First-principles data

Task: estimate the DFT (PBEsol) result for the (110) surface of MnCoPdNi (Pmm2) (4.2 Å film) (remark: doubtful).
Answer: density of states within about 0.2 eV of the Fermi level 1.114 states/eV per atom

Q: What does DFT (PBE) give for PbGe (F-43m)?
A: The density of states within about 0.2 eV of the Fermi level is 0.192 states/eV per atom and the mean Fermi velocity is 7.831 10⁵ m/s.

Task: estimate the DFT (r2SCAN) result for the (10-11) surface of Cu2Al3 (R-3m) (9.8 Å film) (remark: doubtful).
Answer: density of states within about 0.2 eV of the Fermi level 0.287 states/eV per atom

Q: What does r²SCAN+D4 give for Si3C (No. 156)?
A: The density of states within about 0.2 eV of the Fermi level is 0.183 states/eV per atom and the mean Fermi velocity is 4.858 10⁵ m/s.

Task: estimate the PBE+D3 result for a two-dimensional (2D) nanosheet of α-gold monoselenide (No. 12) (2-layer).
Answer: density of states within about 0.2 eV of the Fermi level 0.173 states/eV per atom

Task: estimate the DFT (PBEsol) result for a (100) film of CrO2 (about 9 Å thick).
Answer: density of states within about 0.2 eV of the Fermi level 0.372 states/eV per atom, spin polarisation near the Fermi level 99.96 % and largest spin moment on one atom 1.742 μB

Task: estimate the DFT-LDA result for a two-dimensional (2D) nanosheet of NbW2S6 (No. 8) (layer number N = 1).
Answer: density of states within about 0.2 eV of the Fermi level 0.356 states/eV per atom

Task: estimate the DFT (PBEsol) result for a slab cut parallel to the (10-10) plane of Sr (strontium) (thickness: approx. 7 Å).
Answer: density of states within about 0.2 eV of the Fermi level 1.401 states/eV per atom

Task: estimate the DFT (r2SCAN) result for the (010) PtPd5Si3 surface (No. 38) (slab thickness = 16.7 Å).
Answer: density of states within about 0.2 eV of the Fermi level 0.207 states/eV per atom

Q: What does AM05 give for TiSi (titanium monosilicide) (No. 65)?
A: The density of states within about 0.2 eV of the Fermi level is 0.598 states/eV per atom.

Task: estimate the DFT-LDA result for the (110) surface of HfZr2CN2 (I4mm) (9.2 Å film).
Answer: density of states within about 0.2 eV of the Fermi level 0.198 states/eV per atom

Task: estimate the DFT (PBE) result for the (010) HfNbC2 surface (No. 59) (slab thickness = 4.6 Å).
Answer: density of states within about 0.2 eV of the Fermi level 0.411 states/eV per atom

Q: What does r²SCAN+SOC give for a slab cut parallel to the (110) plane of TiNiGe2 (slab thickness of about 10 Å, indexed in the ordered cell, Ni atoms nearest the surface replaced with Ir)?
A: The density of states within about 0.2 eV of the Fermi level is 0.596 states/eV per atom.

Task: estimate the DFT (r2SCAN) result for the (0001) alpha-titanium surface (slab thickness = 13.9 Å).
Answer: density of states within about 0.2 eV of the Fermi level 1.362 states/eV per atom

Q: What does DFT (r2SCAN) give for the (11-20) Ti4C3N surface (No. 166) (slab thickness = 4.5 Å)?
A: The density of states within about 0.2 eV of the Fermi level is 0.450 states/eV per atom.

Q: What does WC give for a (110) film of MgRh (about 11 Å thick, with Ir for the outermost Rh)?
A: The density of states within about 0.2 eV of the Fermi level is 0.943 states/eV per atom.